NiSi(010) (bare, space group Pnma, shortest axis b), inhibitor layer of (dimethylamino)trimethylsilane (bound by SiMe3(NMe2) → SiC5H14N* + ½ H2), slab cell with a surface area of 1.13 nm² | RPBE//r2SCAN+rVV10 (remark: r2SCAN+rVV10 missed its lab check on layers' densities and losses; another form might fill its gaps; the full layer is bonded otherwise than a lone molecule; the slab has a lower form) | reaction energy per added molecule from 0 to 0.9 per nm² 0.18 eV | reaction energy per added molecule from 0.9 to 1.8 per nm² 2.07 eV
non-crystalline SiO2 carrying 4.1 fluorine atoms per nm² of surface, Cl atom (in Cl3MoO; bonded to Mo; one of 3 alike) of reacted MoOCl4 (split into Cl3MoO (on O) and Cl (on Si)), surface coverage 0.69 nm⁻² | r2SCAN on r2SCAN+rVV10 geometries (remark: one small patch, and a learned potential made the glass; the surface is metastable, as it has a lower form; other products may be lower) | Q_Bader of Cl (ground state) -0.43 e | atoms-in-molecules (AIM) charge on Cl with the core vacancy present and its charge counted 0.13 e | change in adsorbate Bader electron population from the ground state to the core-hole state (overestimates electron transfer) 0.16 | spread of the Cl 2p3/2 initial-state shifts across like atoms (highest minus lowest) 0.09 eV
P_S in free-standing puckered monolayer GeS | hybrid DFT (HSE06) (remark: a lower bound, as the guest's own compounds aren't counted; not checked against measurements) | formation energy for q = 0, Ge-rich, with μ_P set by black P 1.33 eV | formation energy for q = 0, S-rich, with μ_P set by black P 1.77 eV
a-In–Ga–Zn–O with cation ratio In:Ga:Zn = 1:1:4, O atom (neighbours Zn at 1.88 Å (which has 4 O), In at 2.06 Å (3 O), In at 2.14 Å (5 O); 2.91 Å from the defect) at an O vacancy holding one H (charge 0; as H on metal; the missing O was bonded to 2 In and 2 Zn; nearest metals In at 1.9 Å, In at 2.2 Å, Zn at 2.3 Å, Zn at 2.5 Å and In at 3.5 Å) | HSE06 on r2SCAN geometries (remark: a learned potential made the glass; it may ionize in a larger cell; this form is never the stable one in HSE06) | atomic s spin population ρ_s in the PAW sphere 0.008 electrons | p-electron spin moment of the atom within its PAW sphere 0.061 electrons
vdW bilayer with a WSe2 lower layer and a WSSe upper layer (inner Se, central W, outer S) stacked AbA CaC, site order bottom to top, uppercase = anion, coherently strained layers | DFT (LDA) (remark: not checked against measurements) | energy of the valence band top measured from the vacuum level above -5.852 eV | E_C − E_vac,top -4.516 eV
B2* dissociation into 2 B* on the Al/Rh-terminated RhAl(110) surface | r2SCAN+rVV10//rev-vdW-DF2 (remark: not checked against measurements) | reaction energy E_rxn, non-interacting separate adsorbates -0.57 eV
tetragonal MoSi2 (I4/mmm, #139), C11b structure, (001)[110] shear, all other stress components relaxed | DFT (r2SCAN) | relative volume change at 1.4% shear strain 0.0 % | relative volume change at 3.5% shear strain 0.1 % | relative volume change at 7% shear strain 0.4 % | relative volume change at 10.5% shear strain 0.8 % | relative volume change at 14% shear strain 1.5 % | relative volume change at 17.5% shear strain 2.3 %
cuprite Cu2O, platinum substituting for copper | G₀W₀@r2SCAN + r2SCAN relaxation energies (remark: not converged with the cell's size; spin-orbit coupling matters here, and is left out; less sure for a partly filled d or f shell; a doubtful quasiparticle; not checked against measurements) | E(+/0) - E_VBM 0.18 eV
monoclinic Ga2O3, interstitial arsenic, atoms exchanged with reservoirs of the pure elements | r2SCAN with HSE06 band edges (remark: a lower state may be missing; an unsure finite-size correction; not checked against measurements) | E_form (E_F at midgap) 3.19 eV | favored charge state for the Fermi level at the gap center 3 e
amorphous In-Ga-Zn oxide (In:Ga:Zn = 3:1:1), In atom (bonded to 6 O at 2.07 to 2.51 Å), defect-free, quenched sample 1 | HSE06 on r2SCAN geometries (remark: such values missed their lab check, which had only other elements; a learned potential made the glass) | ¹¹⁵In quadrupole coupling C_Q (eQV_zz/h) -321 MHz
atomic Cl adsorbed on TiN(111), with a full layer of O in the places of the next N, coverage 1.08 per nm² | rev-vdW-DF2 (remark: not checked against measurements; an idealized termination; a bond of the surface opens) | adsorption energy, negative when adsorption is favourable -3.36 eV | adsorption energy E_ads, with ½ E(Cl2) as the adsorbate reference -1.94 eV
isolated neutral Li–Mn diatomic system, lowest-energy state found, classical scattering from the repulsive branch, as a function of c.m. collision energy | scalar-relativistic PBE0 (remark: not checked against measurements) | elastic momentum-transfer cross section Q_m at 100 eV 1.49 Å² | elastic momentum-transfer cross section Q_m at 300 eV 0.734 Å² | elastic momentum-transfer cross section Q_m at 1000 eV 0.297 Å² | elastic momentum-transfer cross section Q_m at 3000 eV 0.111 Å²